{"formula": "heavily doped Ge (Fd-3m) with Mn substituting for 1.56% of the host atoms (6.8×10²⁰ cm⁻³)", "case": "periodically repeated neutral dopants, lattice constants fixed at the undoped r2SCAN values, no SOC, L-point conduction band edge", "xc": "HSE06 on r2SCAN geometries", "remark": "not checked against measurements; unreliable, as the coarse k-mesh may polarize the carriers falsely; its carriers are neither clearly free nor bound", "spin splitting of the conduction band edge (minority minus majority) [eV]": -0.016}